Simulation summary

In-Ga-O in the amorphous phase (In:Ga at. ratio 2:1), O atom (bonded to 4 In and 1 Ga at 1.95 to 2.56 Å), melt-quench model no. 8, without defects by r2SCAN with semicore states (remark: such values missed their lab check; a learned potential made the glass) => quadrupole coupling C_Q of ¹⁷O 1.73 MHz
the reaction MoO2Cl2* → MoO2Cl* + Cl* on Si-terminated Mo3Si(110) precovered with 17.7 Mo per nm², 1.35 nm² cell by harmonic transition-state theory on optB88-vdW//rev-vdW-DF2 (remark: the same calculation in rev-vdW-DF2 missed its lab check on clean surfaces' barriers; an adsorbed state may be short-lived; it may split as it lands; may be too fast, as any rise to the separated fragments isn't counted) => log10 of the forward rate constant in s⁻¹ (200 °C) 12.2, log10 of the forward rate constant in s⁻¹ (300 °C) 12.2, log10 of the forward rate constant in s⁻¹ (400 °C) 12.3
gaseous GeH3Br, name: bromogermane by binary-encounter-Bethe (BEB) theory on G0W0 levels//ωB97X-D3(BJ) (remark: not checked against measurements) => total electron-impact ionization cross section at 12 eV 0.377 Å², total electron-impact ionization cross section at 15 eV 1.84 Å², total electron-impact ionization cross section at 20 eV 4.26 Å², total electron-impact ionization cross section at 30 eV 7.25 Å², total electron-impact ionization cross section at 50 eV 9.05 Å², total electron-impact ionization cross section at 70 eV 9.05 Å²
gaseous MoCl4(thf)2, name: tetrachlorobis(tetrahydrofuran)molybdenum by G0W0@ωB97X-D3(BJ)//ωB97X-D3(BJ) (remark: not checked against measurements) => binding energy of occupied level 1 (counted from the highest, with levels of like energy grouped) 7.9 eV, binding energy of occupied level 2 (counted from the highest, with levels of like energy grouped) 8.3 eV, binding energy of occupied level 3 (counted from the highest, with levels of like energy grouped) 9.3 eV, binding energy of occupied level 4 (counted from the highest, with levels of like energy grouped) 9.6 eV, binding energy of occupied level 5 (counted from the highest, with levels of like energy grouped) 10.0 eV, binding energy of occupied level 6 (counted from the highest, with levels of like energy grouped) 10.1 eV
clean W(110), C atom (in C4H10AlO; bonded to 3 H and Al) of the adsorbed product of the step AlMe2(OiPr) → AlMe(OiPr)* + Me*, surface concentration Γ = 0.88 nm⁻² by PBEsol ΔSCF on r2SCAN+rVV10 geometries (remark: not checked against measurements; the product may have lower forms; a charge-transfer final state, so the main line may lie higher) => core-level C 1s binding-energy shift (relative to C bonded to 3 H and Al in gaseous AlMe2(OiPr), after adding the adsorbate-free surface's work function) -1.09 eV
amorphous In-Ga-Zn oxide (In:Ga:Zn = 3:2:1), O atom (neighbours Ga at 1.92 Å (which has 3 O), In at 2.13 Å (6 O), In at 2.16 Å (5 O); 3.0 Å from the defect) at an O vacancy (charge 0; the missing O was bonded to 3 In and 1 Ga; nearest metals Ga at 1.4 Å, In at 1.8 Å, In at 2.3 Å, In at 2.9 Å and Ga at 3.7 Å) by r2SCAN with half a core hole (remark: such values missed their lab check; a learned potential made the glass; the structure isn't a minimum in HSE06) => shift of the onset of the O K-edge absorption (relative to the same atom without the defect) -0.70 eV, shift of the centroid of the O K-edge absorption (relative to the same atom without the defect) 0.06 eV
single O vacancy near where Al2O3 meets the As-terminated (001) face of GaAs, 5.9 Å into the amorphous Al2O3 from interface 1, the upper As-terminated (001) face of GaAs against Al2O3, total charge +1, reaction: H in the O vacancy → the vacancy + H on a nearby anion by HISS + transition-state theory with a kT/h prefactor (remark: one path at one site in one model; may include a change elsewhere in the stack; the products have a lower arrangement; not checked against measurements) => log10 of the zero-point-corrected reverse rate per second (at 125 °C) 2.8, log10 of the zero-point-corrected reverse rate per second (at 400 °C) 7.1
Al(CH3)2Cl/RuAl(110) with mixed Al/Ru termination by detailed balance with unit sticking on r2SCAN+rVV10//rev-vdW-DF2 (remark: the same calculation in rev-vdW-DF2 missed its lab check on binding energies; some starts fell apart, so it may be short-lived; the slab's lower magnetic state isn't used) => log10 of the desorption rate constant in s⁻¹ (200 °C) -5.3, log10 of the desorption rate constant in s⁻¹ (300 °C) -1.3, log10 of the desorption rate constant in s⁻¹ (400 °C) 1.5
fluorite CaF2, Zn_i diffusion, path: the lowest for long-range travel, charge 0 by r²SCAN (remark: an unconfirmed saddle; not checked against measurements) => migration barrier at a hydrostatic volume change of -1.5% 1.087 eV, migration barrier at a hydrostatic volume change of +1.5% 1.068 eV, migration barrier at -2% biaxial strain in the (001) plane in the most favourable orientation 1.020 eV, migration barrier at -1% strain under uniaxial stress along [110] in the most favourable orientation 1.040 eV
wurtzite AlN (P63mc), (C_N–Ti_Al) defect complex, charge -1, spin 1/2, about Cs symmetry, nucleus: Al with 4 N at 1.85 to 1.91 Å, 3.14 Å from the atom with the most spin, mean of 2 alike by DD-PBE0 on HSE06 geometries => quadrupole coupling eQVzz/h of ²⁷Al -3.79 MHz, net spin on the atom (in its Voronoi cell) 0.010 electrons
NbSi2 (P6222), Co migration by the vacancy mechanism, on Si's site, paired with a vacancy of Si by PBEsol on r2SCAN geometries => magnetic moment of Co (in the lowest state) 0.38 μB
rutile (TiO2), Cr_Ti defect, total magnetic moment 2 μB for q = 0 and 3 μB for q = -1 by HISS (remark: depends on the cell's size; the host also self-traps holes; such values missed their lab check) => vertical emission energy if radiative (hole capture at charge -1) 0.07 eV, vertical photoionization energy (hole release from charge 0) 2.36 eV
atomic Ru adsorbed on Ru/Si-terminated CsCl-type RuSi(110) precovered with 14.4 Ru per nm², periodic surface cell of 0.97 square nanometres by r2SCAN+rVV10//rev-vdW-DF2 (remark: the same calculation in rev-vdW-DF2 missed its lab check on clean surfaces; the surface itself rearranges; the program warned about an electronic state) => formation energy (against Ru(s)) -0.19 eV, change in adsorption energy from the clean surface (positive if weaker) -1.84 eV
AlGa7As8 (F-43m), Mg_Ga defect, ordered alloy, site 24g, 4 × As at ⟨d⟩ = 2.46 Å, μi = μi(elemental) for every species by rev-vdW-DF2 with HSE06 band edges (remark: not checked against measurements) => formation energy with Fermi level in mid gap -0.01 eV, most stable charge with Fermi level in mid gap -1 e
scission of Si3H8* into SiH3SiH2* and SiH3* on Si-terminated MoSi2 (112) in its tetragonal form, precovered with 6.5 Br atoms per nm², periodic surface cell of 1.24 square nanometres by harmonic transition-state theory on optB88-vdW//rev-vdW-DF2 (remark: the same calculation in rev-vdW-DF2 missed its lab check on clean surfaces' barriers; the layer has a lower arrangement that the search missed; the barrier may be too high, as the path starts above the reactants' lowest state; the surface itself rearranges; the layer rearranges into a higher form than its reference, and a lower one may exist) => log10 of the reaction probability per collision from the gas (300 °C, if the layer doesn't block it) -17.8
bare β-Ga2O3(010), C atom (in C2H6N; bonded to 3 H and N; one of 2 alike) of the adsorbed product of the step Hf(NMe2)4 → Hf(NMe2)3* + NMe2*, coverage 0.73 per nm² by r2SCAN ΔSCF on r2SCAN+rVV10 geometries (remark: its lab check passed, but had no case like this; the surface is metastable, as it has a lower form; the product may have lower forms) => core-level C 1s binding energy (from the vacuum level of the adsorbate-free surface, calibrated to one measured line) 291.21 eV
single La interstitial in densified amorphous SiO2, q = +1 e, averaged over the simulation cells by r²SCAN (remark: the glass is a bond-switching model) => net spin moment (at the start of migration) 0.0 μB, distance from La to its nearest atom (at the start of migration) 2.14 Å, strain energy of the glass (at the start of migration) 9.14 eV
the product complex of the gas-phase protolysis V(N(CH3)2)4 + N2H4 → V(N(CH3)2)3(NH2NH) + HN(CH3)2, doublet by ωB97X-D3(BJ) => entropy at 298 K and 1 bar relative to the separated reactants -154.6 J/(mol K), total Hirshfeld charge on the first reactant's atoms -0.08 e, net spin population on the first reactant's atoms 0.99
regular Zr-O bond near the o-Hf0.5Zr0.5O2(100)/a-SiO2 interface, 0.6 Å into the orthorhombic Hf0.5Zr0.5O2 from interface 1, total charge 0, reaction: Zr-O + H2O → Zr-OH + H-O by r²SCAN (remark: one path at one site in one model; not checked against measurements) => energy of the initial state relative to the neutral site alone and H2O in the gas -0.05 eV, energy of the final state relative to the neutral site alone and H2O in the gas -0.42 eV
AlCo (Pm-3m), Br trapped at a vacancy of Co, Br coordinated by 8 Al and 6 Co, vacancy formation energy included, Br referenced to Br2 gas and removed Co to elemental Co by r2SCAN+rVV10 on rescaled r2SCAN geometries (remark: not checked against measurements; run without spin, though r2SCAN would give the crystal moments) => solution energy (without zero-point energy) 5.96 eV, solution energy (with zero-point energy from r2SCAN) 5.98 eV
Zr (P63/mmc), Ga migration by the vacancy mechanism, on Zr's site, paired with a vacancy of Zr by optB86b-vdW on r2SCAN geometries (remark: not checked against measurements) => migration barrier (within the (001) plane) 0.89 eV, upper bound on the migration barrier (in all three dimensions) 0.98 eV, top of the highest hop in which the guest moves (above the lowest guest-vacancy pair) 0.89 eV, solute-vacancy binding energy (positive if they attract) 0.04 eV
amorphous indium gallium zinc oxide with an atomic ratio of In:Ga:Zn = 2:3:1, O atom (bonded to 2 In and 1 Ga; 1.70 Å from the defect) at interstitial H (charge -1; as a hydroxyl; nearest metals Ga at 2.5 Å, In at 2.7 Å, In at 2.8 Å, In at 3.0 Å and Ga at 3.0 Å) by LAK on r2SCAN geometries (remark: such values missed their lab check; a learned potential made the glass; it may ionize in a larger cell; metals trap two of the electrons, and in HSE06 such forms are almost never as stable as charge +1) => quadrupole coupling C_Q of ¹⁷O -3.00 MHz
centrosymmetric tetragonal P42/nmc Hf0.5Zr0.5O2 with Se on 1.56% of the anion positions, relaxed lattice parameters and positions (zero stress), one Hf16Zr16O63Se SQS, no configurational averaging by r2SCAN+rVV10 (remark: not checked against measurements; the tetragonal cell is distorted, and is tetragonal only on average) => mean optical permittivity 4.99
the reaction AlHCl2* → AlCl2* + H* on Al/Cu-terminated θ-CuAl2(101) by RPBE//rev-vdW-DF2 => activation barrier from the adsorbed reactant 0.11 eV, energy of the transition state relative to the gas-phase reactant -0.66 eV